Computed values

Calculations on an O atom (bonded to 2 In and 2 Zn at 1.97 to 2.23 Å) in amorphous In-Zn oxide (In:Zn = 2:1) (defect-free, quenched sample 3) with DFT-r2SCAN (remark: such values missed their lab check; a learned potential made the glass) yield a ¹⁷O quadrupolar coupling constant C_Q of -0.76 MHz and a quadrupolar asymmetry of 0.12.
Calculations on the Ru_{i} defect in 4H-SiC (net magnetization 0 μB (q = 0), 1 μB (q = -1)) with DFT-r2SCAN (remark: one charge is never the lowest (negative U); this method missed its lab check) yield a trap level E_t − E_v (0/-1) of 1.72 eV and a trap depth E_c − E_t (0/-1) of 0.88 eV.
With r2SCAN ΔSCF on HSE06 geometries, we obtain for an N atom (bonded to 1 B at 1.49 Å and 2 Si at 1.77 Å; bonded to the added B; 5.2 Å into the amorphous Si3N4 from the interface) at a Si dangling bond (backed by three N) with B in place of the Si (charge -2; 6.6 Å into the amorphous Si3N4 from the interface) in a stack of SiO2 on the Si3N4 substrate (remark: atoms' shifts narrowly missed their lab check; one small model of the interface; its carriers may lie in a trap of the stack's own) a N 1s chemical shift from the average binding energy in the bulk-like region of the amorphous Si3N4 in the absence of the defect of -0.86 eV.
With rev-vdW-DF2, we obtain for SiHI2 adsorbed on Si-terminated NbSi2(10-12) precovered with 7.8 CH3O per nm² (1.53 nm² cell) (remark: this method missed its lab check on clean surfaces; the surface itself rearranges; includes a transfer of charge that depends on the cell, and is probably overstated) a formation energy relative to HI(g), SiH4(g) and H2(g) of -1.17 eV.
With PW6B95-D3(BJ)//ωB97X-D3(BJ), we obtain for the gas-phase ligand exchange TiF4 + BBr3 → TiBrF3 + BBr2F (remark: not checked against measurements) a Δ_rH(298 K) of -43.6 kJ mol⁻¹.
Calculations on As on Ga's site with added H near the interface of Al2O3 on cation-terminated In0.5Ga0.5As(001) (9.3 Å from interface 2 on the In0.5Ga0.5As side, bottom cation-terminated In0.5Ga0.5As(001) surface in contact with Al2O3) with DFT-r2SCAN (remark: one site in one model; one charge is only metastable; the passivant doesn't stay bonded at the defect; the same calculation in HSE06 missed its lab check) yield an ε(+1/0) − E_VBM, In0.5Ga0.5As of 0.44 eV and an ε(+1/-1) − E_VBM, In0.5Ga0.5As of 0.44 eV.
With PBEsol ΔSCF on r2SCAN+rVV10 geometries, we obtain for an N atom (bonded to 2 C and Zr, and to Rh of the surface; one of 3 alike) of intact adsorbed ZrCp(NMe2)3 on bare Rh(111) (coverage 1.01 per nm²) (remark: not checked against measurements) a core-level N 1s binding-energy shift (relative to N bonded to 2 C and Zr in gaseous ZrCp(NMe2)3, a mean over 3 such atoms, after adding the adsorbate-free surface's work function) of 1.16 eV.
Calculations on Pca2₁ ZrO2 with Ge on 6.25% and Sn on 6.25% of the cation sites (zero stress, single Zr28Ge2Sn2O64 SQS cell, homogeneous polarization switching with polar and spacer layers interchanged) with r2SCAN+rVV10 yield a saddle-point volume per cation site of 33.98 Å^3 and a calculated band gap E_g (at the transition state) of 4.37 eV.
With r2SCAN+rVV10 with HSE06 band edges, we obtain for the Ca_{Al} defect in Al4Sb3As (No. 215) (alloy with ordered site occupancies, growth conditions best suited to forming the defect, μ_Ca − μ_Ca(elemental) = -2.25 eV, μ_Al − μ_Al(elemental) = -0.48 eV) (remark: not converged with the cell's size; not checked against measurements) a ΔE_f(q = 0) with the Fermi energy at the VBM of 2.23 eV.
With DFT-HSE06, we obtain for the Ni_{Li} defect in ferroelectric TaLiO3 (remark: less sure for a partly filled d or f shell; the host's gap is unsure; this method missed its lab check) a trap level E_t − E_v (+1/0) of 4.88 eV, a trap depth E_c − E_t (+1/0) of 0.55 eV, a trap level E_t − E_v (0/-1) of 5.26 eV and a trap depth E_c − E_t (0/-1) of 0.16 eV.
Calculations on gaseous Ga2(C4H7O3)2(Me)4 in the saturated vapor over solid Ga2(C4H7O3)2(Me)4 (C4H7O3 has SMILES COC(=O)C(C)[O-]) (molecules packed in space group P21, Z(primitive) = 2) with r2SCAN-D4//rev-vdW-DF2 (remark: the same calculation in rev-vdW-DF2 missed its lab check on differences between like compounds; melting and decomposition are ignored; this method overstates metal-organics' vapor pressures, on average over tenfold) yield an equilibrium mole fraction at the temperature corresponding to a vapor pressure of 1 mmHg of 0.99.
Calculations on an O atom (bonded to 1 In and 2 Ga at 1.88 to 2.08 Å) in amorphous ternary oxide containing indium and gallium in a mole ratio of 1 to 2 (quenched sample no. 8, free of defects) with HSE06 on r2SCAN geometries (remark: such values missed their lab check; a learned potential made the glass) yield a ¹⁷O quadrupolar coupling constant C_Q of 4.92 MHz.
Calculations on a Ga atom (bonded to 3 N at 1.87 to 1.89 Å; 3.2 Å from the defect's centre; 1.1 Å into the GaN from the interface at the Ga face (0001) of GaN) at an O vacancy with added H (charge +1; 0.9 Å into the amorphous SiO2 from the interface at the Ga face (0001) of GaN) in a stack of SiO2/GaN (polar faces) with HSE06 ΔSCF (remark: atoms' shifts narrowly missed their lab check; one small model of the interface) yield a change in the same atom's Ga 2p binding energy on introducing the defect of 0.71 eV.
With B3LYP-D4/C-PCM, we obtain for the oxidation of the Ge–Si bond in GeH(SiH3)2-SiH3 (a cluster model of SiGe) by aqueous H2O2 in the presence of NH3 (3 extra explicit H2O, preassociated etchant at 1 mol/L, multistep oxidation) (remark: this method missed its lab check; ωB97M-V's barriers for Ge and SiGe are far above those from measured etch rates) a ΔG(lower → upper point) at T = 25 °C using the barrier-determining pair from ωB97M-V of 79.6 kJ mol⁻¹.
With rev-vdW-DF2, we obtain for the SiOCH(CH3)2 adsorbate on the Si/Ti-terminated Ti5Si3(0001) facet (remark: the program warned about an electronic state) a net atoms-in-molecules (AIM) charge of the adsorbate of -0.64 e, a ΔΦ upon adsorption (1 adsorbate per 1.44 nm²) of -0.51 eV and a maximum harmonic vibrational wavenumber of the adsorbate of 3026 1/cm.
Calculations on substitutional defect Ca_Mo in an unsupported 2H-MoS2 sheet one monolayer thick with DFT-HSE06 (remark: such sites, shapes and spins missed their lab check) yield a N_↑ − N_↓ (q = +1) of 1 μB, a separation between the Ca atom and its closest neighbour, S, for q = +1 of 2.63 Å, an atomic charge of Ca by Bader partitioning, total charge +1 of 1.37 e, a separation between the Ca atom and its closest neighbour, S, for q = 0 of 2.63 Å, an atomic charge of Ca by Bader partitioning, total charge 0 of 1.36 e and a N_↑ − N_↓ (q = -1) of 1 μB.
Calculations on the Ir_{i} defect in baddeleyite-type HfO2 (charge +2, spin 1/2, about Ci symmetry, nucleus: O with 1 Ir at 2.01 Å and 3 Hf at 2.13 to 2.23 Å, 2.01 Å from the atom with the most spin, mean of 2 alike) with DD-PBE0 on HSE06 geometries yield a ¹⁷O isotropic hyperfine coupling constant of -2.22 MHz, an A_dip(¹⁷O) (A∥ = A_iso + 2A_dip) of -3.58 MHz, an e²qQ/h for ¹⁷O of -4.98 MHz and an atomic spin population (Voronoi partitioning) of 0.017 electrons.
Calculations on vapor-phase SiF2 insertion into a bond of SiCl(CH3)3 producing CH3SiCl(CH3)SiF2CH3 with r2SCAN-D4//ωB97X-D3(BJ) (remark: the same calculation in ωB97M-V missed its lab check on activation energies) yield a H(TS) − H(separated reactants) at 298 K on the singlet (S = 0) surface of 118.0 kJ mol⁻¹.
Calculations on polar orthorhombic (Pca21) Hf0.5Zr0.5O2 with Al on 12.5% of the cation sites and compensating vacancies on 3.12% of the O sites (clamped to the polar phase's (001) plane at 0% biaxial strain, in its own lowest orientation, one quasi-random Hf14Zr14Al4O62 cell) with HSE06 on r2SCAN+rVV10 geometries (remark: not checked against measurements; a more distorted form of the stress-free polar phase is lower; the best-oriented polar phase is strongly distorted) yield a highest occupied state relative to that of the polar Pca2_1 film (anion alignment) of 0.00 eV and an anion-aligned conduction band edge, with the polar Pca21 film's conduction band edge as zero of 0.00 eV.
With TASK on r2SCAN geometries, we obtain for anatase TiO2 (I41/amd) with Sn on 6.25% of the Ti sites (1.8×10²¹ cm⁻³) (periodic array of neutral dopants, at the undoped r2SCAN lattice, no spin-orbit coupling) (remark: not checked against measurements) a calculated host bandgap before doping of 2.994 eV and a calculated E_g between filled and empty bands (doped supercell, sampled k-points) of 3.064 eV.
Calculations on a Ga atom (bonded to 4 O; 3.67 Å from the defect) at an O vacancy (charge 0; the missing O was bonded to 1 In and 2 Ga; nearest metals In at 1.4 Å, Ga at 1.5 Å, Ga at 2.5 Å, In at 3.4 Å and Ga at 3.6 Å) in amorphous ternary oxide containing indium and gallium in a mole ratio of 1 to 5 with DFT-r2SCAN (remark: not checked against measurements; a learned potential made the glass; with the core hole its sign may differ) yield a Ga 1s binding energy shift without final-state effects, relative to the Ga average in the defect-free film of -0.35 eV and a Ga 1s binding energy shift in the initial-state approximation, relative to the same atom without the defect of 0.10 eV.
With DFT-HSE06, we obtain for the Ar_{i} defect in molybdite (MoO3) (remark: the guest may have taken a host atom's site; this charge state isn't settled) a r_min(Ar–Mo), charge state q = -2 of 2.60 Å.
Calculations on the band of the symmetric Ru-C stretch of CH bonded to two C and Ru (one mode per cell) at the reacting site after the step RuCp2 → Ru(C5H5)* + C5H5* on Ir(111) covered by a quarter monolayer of fcc-hollow O in a (2×2) structure (1.0 nm² per periodic cell) with r2SCAN+rVV10 (remark: not checked against measurements; the product may have lower forms) yield an IR intensity per cell from the dynamic dipole normal to the surface of 1.8 km/mol.
Calculations on a Ga atom (bonded to 5 O at 1.81 to 2.21 Å) in amorphous ternary oxide containing gallium and zinc in a mole ratio of 1 to 2 (quenched sample no. 7, free of defects) with HSE06 on r2SCAN geometries (remark: such values missed their lab check; a learned potential made the glass) yield a ⁷¹Ga C_Q of 25.0 MHz.
Calculations on V_{Ca}-mediated Zn_{Ca} diffusion in fluorite CaF2 (path: the lowest for long-range travel, charge -2) with DFT-PBEsol (remark: a rival form or path lies close; not checked against measurements) yield a lowest principal value of the migration dipole tensor, P_saddle − ⟨P_ground⟩ with the ground state averaged over its orientations (positive when it dilates the lattice) of 1.0 eV, a ΔP_2 (ΔP_1 ≤ ΔP_2 ≤ ΔP_3), principal values of the saddle-point elastic dipole minus the orientation-averaged ground-state dipole, positive = expansive of 8.0 eV and a largest principal value of the saddle-point elastic dipole tensor relative to the orientationally averaged ground-state dipole tensor (positive for lattice expansion) of 12.5 eV.
With RPBE//r2SCAN+rVV10, we obtain for the etch step (*O)2Si(OH)2 + H2O(g) → (*O)Si(OH)3 + *OH (H2O breaking the Si-O back bond; once the site has reacted with 1 H2O) on amorphous SiO2 with 1.4 free OH per nm² (at the Si that starts bonded to O at 1.61, O at 1.63, O at 1.63 and O at 1.64 Å, whose 1.61 Å bond breaks, 1.45 nm² cell) (remark: not checked against measurements; one patch of a glass that a learned potential made; one site of one small amorphous model; the surface is metastable, as it has a lower form) a binding energy of the reactant to the surface (negative if bound) of -0.14 eV, an E_rxn (product minus isolated reactants) of 0.24 eV and a reaction energy from separated reactants to product at the most favorable site found of -0.28 eV.
With RPBE, we obtain for an isolated B adatom on the clean (010) surface of NiSi (space group Pnma, shortest axis b) (remark: not checked against measurements; it lies within the top layers, so is no ordinary adatom; probably depends on the cell's size; the thin slab distorts; the surface is metastable, as it has a lower form) a ΔE_ads from the free atom (negative = exothermic) of -5.558 eV.
With binary-encounter-Bethe (BEB) theory on Hartree-Fock orbitals with an ωB97M-V threshold, we obtain for gaseous InMe(NHtBu) (name: (tert-butylamido)(methyl)indium) (remark: this method missed its lab check) a σ_max (total electron-impact ionization) of 20.2 Å².
Calculations on the reaction O-Ti(OiPr)3* + H2O → O-Ti(OH)(OiPr)2* + iPrOH (co-reactant's ligand exchange; following O-H* + Ti(OiPr)4 → O-Ti(OiPr)3* + iPrOH; the grafted Ti is bonded to two O of the surface) on hydroxylated monoclinic ZrO2(-111), with 4.5 bridging OH per nm² (A_cell = 1.33 nm²) with r2SCAN+rVV10 (remark: this method missed its lab check on barriers) yield an intrinsic activation energy (adsorbed state to transition state) of 0.73 eV, a barrier height measured from the separated reactants of 0.13 eV, a ΔE‡_rev (adsorbed products → TS) of 0.07 eV and an overall activation energy (maximum energy increase from any state to any later state, including desorption) of 0.89 eV.
Calculations on the reaction S-H* + WF6 → S-WF5* + HF (first ligand exchange) on zinc-blende-structure ZnS(110) with one H2S on each top Zn, two intact for every one split into SH and H (in-plane supercell area 1.22 nm²) with transition-state theory on rev-vdW-DF2//r2SCAN+rVV10 (remark: r2SCAN+rVV10 missed its lab check on barriers; the reference surface relaxed to a lower form) yield a base-10 logarithm of the per-site rate (s⁻¹, per free site) of barrier crossing from the gas at 1 Torr and 100 °C of -9.5, a base-10 logarithm of the per-site rate (s⁻¹, per free site) of barrier crossing from the gas at 1 Torr and 200 °C of -7.4, a base-10 logarithm of the per-site rate (s⁻¹, per free site) of barrier crossing from the gas at 1 Torr and 300 °C of -6.0, a base-10 logarithm of the per-site rate (s⁻¹, per free site) of barrier crossing from the gas at 1 Torr and 400 °C of -5.0 and a log10 of the rate constant in s⁻¹ from the adsorbed state at 100 °C of 1.6.
Calculations on the Ti_{Mg}–Na_{Mg} complex in B1 MgO (lowest-energy structure taken separately for each charge) with DFT-HSE06 (remark: not checked against measurements) yield a relaxation volume ΔV_rel of the 0 charge state of 6.0 Å^3.
With LAK on r2SCAN geometries, we obtain for an O atom (bonded to 1 In and 3 Zn; 3.17 Å from the defect) at an O vacancy (charge 0; the missing O was bonded to 1 In, 1 Ga and 1 Zn; nearest metals Ga at 1.7 Å, Zn at 1.9 Å, In at 2.4 Å, Zn at 3.0 Å and Zn at 3.5 Å) in amorphous phase of In-Ga-Zn-O with 4:2:3 cation stoichiometry (remark: such values missed their lab check; a learned potential made the glass) a ¹⁷O quadrupolar coupling constant C_Q of -1.52 MHz.